First-principles data

With r2SCAN, we obtain for Nb5Ti3Al3Li4O25 (space group Cm) (no spin) a formation energy per atom of -2.92 eV per atom.

With r2SCAN, we obtain for AlLuBa2O5 (space group P21/m) a formation energy per atom of -3.36 eV per atom.

Calculations on Mn2PdRhTe2 (space group P-4m2) with r2SCAN yield a formation energy per atom of -0.47 eV per atom.

Calculations on TiLaSiO4N (space group Cc) with r2SCAN+rVV10 yield a formation energy per atom of -3.10 eV per atom.